Calculated properties

With PET-MAD-S 1.6+D3(BJ) (machine-learned potential), we obtain for ZnSnAsP (space group I212121) (+1.2% uniaxial strain along [100]) a volume of 23.6 Å³ per atom.

With DFT (r2SCAN), we obtain for monoclinic Tl$_{2}$YBiS$_{4}$ (space group P2/m, No. 10) a hole mass (harmonic mean over directions) of 0.449 m_e, a shear modulus (Hill average) of 26.01 GPa, a Young's modulus (Hill average) of 66.13 GPa, a Poisson's ratio (Hill average) of 0.271 and a longitudinal speed of sound in a polycrystal of 3.580 km/s.

Calculations on orthorhombic Ba$_{2}$Lu$_{2}$O$_{5}$ (space group Ima2, No. 46) (biaxial ε$_{∥}$ = +1.5%, (100) plane) with DFT (r2SCAN) yield a volume of 18.2 Å³ per atom.

Calculations on HfNb4Se7Te3 (space group P3m1) with LAK (remark: doubtful: it includes the strain energy of another functional's geometry) yield a formation energy of -0.82 eV per atom.